{"formula": "bare silicon (111) in the adatom and rest-atom (2×2) reconstruction", "case": "C atom (in CH3; bonded to 3 H, and to Si of the surface; one of 2 alike) of reacted InMe3 (split into CH3In (on Si) and 2 × CH3 (on Si)), adsorbate coverage of 0.65 per nm²", "xc": "r2SCAN on r2SCAN+rVV10 geometries", "remark": "the real surface's full reconstruction is left out; other products may be lower", "ground-state q_Bader(C) [e]": -0.76, "final-state partial charge on C from Bader analysis, including the charge of the core hole [e]": -1.39, "Bader electrons gained by the adsorbate upon core-hole creation (overestimates the charge transfer)": 0.27, "range of initial-state C 1s core-level shifts among like atoms (max − min) [eV]": 0.18}
{"formula": "Mo(110) (clean surface)", "case": "C atom (bonded to 3 C and Hf; one of 2 alike) of intact adsorbed Hf(MeCp)2Me(OMe), adsorbate coverage of 0.65 per nm²", "xc": "r2SCAN on r2SCAN+rVV10 geometries", "remark": "partly dissociated, with a bond stretched by over 18%; at best metastable, as a reacted form is lower", "ground-state q_Bader(C) [e]": -0.10, "final-state partial charge on C from Bader analysis, including the charge of the core hole [e]": -1.27, "Bader electrons gained by the adsorbate upon core-hole creation (overestimates the charge transfer)": 0.75, "range of initial-state C 1s core-level shifts among like atoms (max − min) [eV]": 0.19}
{"formula": "α-cristobalite SiO2(101) slab carrying 4.9 OCH3 per nm² of surface", "case": "surface C atom (bonded to 3 H, and to C of the adsorbate; 2.0 Å above the adsorbate-free surface's top heavy atom) beside reacted InMe3 (split into C2H6In (on O) and C2H6 (with CH3 from the slab, with no bond to the surface)), adsorbate coverage of 0.61 per nm²", "xc": "r2SCAN on r2SCAN+rVV10 geometries", "remark": "other products may be lower", "ground-state q_Bader(C) [e]": 0.00, "final-state partial charge on C from Bader analysis, including the charge of the core hole [e]": -1.10}
{"formula": "4H-SiC", "case": "Tc(Si) defect, 4H polytype, charge -1, on the Si site with 4 C at 1.89 to 1.90 Å, atom: C with 3 Si at 1.86 Å and 1 Tc at 2.02 Å, 2.0 Å from the defect", "xc": "DFT (r2SCAN)", "C Bader charge q (ground state) [e]": -2.36, "Bader charge difference Δq of C (defective minus pristine crystal) [e]": 0.37}
{"formula": "bare Ir(111)", "case": "C atom (bonded to 3 H and C; one of 3 alike) of intact adsorbed dicobalt hexacarbonyl tert-butylacetylene, coverage 0.63 per nm²", "xc": "r2SCAN on r2SCAN+rVV10 geometries", "remark": "partly dissociated, with a bond stretched by over 18%; at best metastable, as a reacted form is lower", "ground-state q_Bader(C) [e]": -0.04, "final-state partial charge on C from Bader analysis, including the charge of the core hole [e]": -1.09, "Bader electrons gained by the adsorbate upon core-hole creation (overestimates the charge transfer)": 0.61, "range of initial-state C 1s core-level shifts among like atoms (max − min) [eV]": 0.17}
{"formula": "bare monoclinic HfO2(001)", "case": "C atom (in C5HF6O2; bonded to 3 F and C; C-F 1.32 to 1.41 Å, C-C 1.56 Å) of reacted hexafluoroacetylacetone (enol) (split into C5HF6O2 (on Hf and O) and H (on O)), coverage 0.95 per nm²", "xc": "r2SCAN on r2SCAN+rVV10 geometries", "remark": "the surface is metastable, as it has a lower form; other products may be lower", "ground-state q_Bader(C) [e]": 1.81}
{"formula": "bare rutile SnO2(110)", "case": "C atom (in C2H3O2; bonded to 3 H and C) of reacted acetic acid (split into C2H3O2 (on Sn) and H (on O)), coverage 0.78 per nm²", "xc": "r2SCAN on r2SCAN+rVV10 geometries", "remark": "other products may be lower", "ground-state q_Bader(C) [e]": -0.05, "final-state partial charge on C from Bader analysis, including the charge of the core hole [e]": -1.10, "Bader electrons gained by the adsorbate upon core-hole creation (overestimates the charge transfer)": 0.17}
{"formula": "bare Rh(111)", "case": "C atom (bonded to 2 H, N and C; one of 2 alike) of intact adsorbed HNEt2, coverage 1.01 per nm²", "xc": "r2SCAN on r2SCAN+rVV10 geometries", "ground-state q_Bader(C) [e]": 0.31, "final-state partial charge on C from Bader analysis, including the charge of the core hole [e]": -0.78, "Bader electrons gained by the adsorbate upon core-hole creation (overestimates the charge transfer)": 0.41}
{"formula": "ZnO(0001) (wurtzite, hydroxylated, 5.6 bridging OH/nm²)", "case": "C atom (bonded to 3 H and C; C-C 1.53 Å) of intact adsorbed acetylacetone (enol), adsorbate coverage of 0.92 per nm²", "xc": "r2SCAN on r2SCAN+rVV10 geometries", "remark": "the slab has an unscreened polarization field; at best metastable, as a reacted form is lower; a bond of the surface opens", "ground-state q_Bader(C) [e]": 0.04, "final-state partial charge on C from Bader analysis, including the charge of the core hole [e]": -1.08, "Bader electrons gained by the adsorbate upon core-hole creation (overestimates the charge transfer)": 0.23}
{"formula": "hydroxylated α-Al2O3 (0001) facet with bridge-bonded OH at a surface concentration of 15.3/nm²", "case": "C atom (in a molecule with no bond to the surface; bonded to 3 C and Ru; one of 3 alike) of intact adsorbed (2,4-dimethylpentadienyl)(ethylcyclopentadienyl)ruthenium, adsorbate coverage of 0.73 per nm²", "xc": "r2SCAN on r2SCAN+rVV10 geometries", "ground-state q_Bader(C) [e]": -0.06, "final-state partial charge on C from Bader analysis, including the charge of the core hole [e]": -1.18, "Bader electrons gained by the adsorbate upon core-hole creation (overestimates the charge transfer)": 0.06, "range of initial-state C 1s core-level shifts among like atoms (max − min) [eV]": 0.25}
{"formula": "bare TiN(100) surface", "case": "C atom (bonded to H, 2 C and Hf; one of 10 alike) of intact adsorbed HfCp2Cl2, adsorbate coverage of 0.86 per nm²", "xc": "r2SCAN on r2SCAN+rVV10 geometries", "ground-state q_Bader(C) [e]": -0.26, "range of initial-state C 1s core-level shifts among like atoms (max − min) [eV]": 0.28}
{"formula": "bare Cu2O(111) surface", "case": "C atom (bonded to 3 H and C; one of 2 alike) of intact adsorbed Ru(EtCp)2, adsorbate coverage of 0.81 per nm²", "xc": "r2SCAN on r2SCAN+rVV10 geometries", "remark": "another termination may be more stable; the surface is metastable, as it has a lower form", "ground-state q_Bader(C) [e]": -0.01, "final-state partial charge on C from Bader analysis, including the charge of the core hole [e]": -1.09, "Bader electrons gained by the adsorbate upon core-hole creation (overestimates the charge transfer)": 0.11}
{"formula": "Cu(111) (clean surface)", "case": "C atom (bonded to H, 2 C and Sc; one of 10 alike) of intact adsorbed ScCp3, adsorbate coverage of 1.14 per nm²", "xc": "r2SCAN on r2SCAN+rVV10 geometries", "remark": "partly dissociated, with a bond stretched by over 18%; a charge-transfer final state, so the main line may lie higher", "final-state partial charge on C from Bader analysis, including the charge of the core hole [e]": -1.29, "Bader electrons gained by the adsorbate upon core-hole creation (overestimates the charge transfer)": 0.78}
{"formula": "β-Si3N4(0001) with 6.0 NH2 and 6.0 NH per nm²", "case": "C atom (in a molecule with no bond to the surface; bonded to 3 H and C; one of 3 alike) of intact adsorbed (3-aminopropyl)triethoxysilane, coverage 0.67 per nm²", "xc": "r2SCAN on r2SCAN+rVV10 geometries", "ground-state q_Bader(C) [e]": 0.01, "final-state partial charge on C from Bader analysis, including the charge of the core hole [e]": -1.12, "Bader electrons gained by the adsorbate upon core-hole creation (overestimates the charge transfer)": 0.05, "range of initial-state C 1s core-level shifts among like atoms (max − min) [eV]": 0.38}
{"formula": "H_fcc/Ru(0001) at θ_H = 1", "case": "C atom (bonded to 2 H and 2 C) of intact adsorbed (3-aminopropyl)triethoxysilane, adsorbate coverage of 0.63 per nm²", "xc": "r2SCAN on r2SCAN+rVV10 geometries", "remark": "at best metastable, as a reacted form is lower; the hole is probably overscreened in this small cell", "final-state partial charge on C from Bader analysis, including the charge of the core hole [e]": -1.03, "Bader electrons gained by the adsorbate upon core-hole creation (overestimates the charge transfer)": 0.26}
{"formula": "amorphous InGaZnO4 bearing 6.9 OH groups per square nanometer", "case": "C atom (in C8H18N2W; bonded to 3 H and C; one of 6 alike) of the adsorbed product of the step O-H* + O-W(NtBu)2(NMe2)* → (O)2W(NtBu)2* + HNMe2 (earlier: W(NtBu)2(NMe2)2 binds at O-H and loses NMe2 as HNMe2), adsorbate coverage of 0.86 per nm²", "xc": "r2SCAN on r2SCAN+rVV10 geometries", "remark": "one small patch, and a learned potential made the glass; the surface is metastable, as it has a lower form; the product may have lower forms", "ground-state q_Bader(C) [e]": -0.07, "final-state partial charge on C from Bader analysis, including the charge of the core hole [e]": -1.09, "Bader electrons gained by the adsorbate upon core-hole creation (overestimates the charge transfer)": 0.18, "range of initial-state C 1s core-level shifts among like atoms (max − min) [eV]": 0.26}
{"formula": "adsorbate-free Ge(100) with buckled Ge-Ge dimers in a p(2×2) arrangement", "case": "C atom (bonded to H, 2 C and Zr; one of 5 alike) of intact adsorbed ZrCp(NMe2)3, adsorbate coverage of 0.78 per nm²", "xc": "r2SCAN on r2SCAN+rVV10 geometries", "ground-state q_Bader(C) [e]": -0.14, "range of initial-state C 1s core-level shifts among like atoms (max − min) [eV]": 0.19}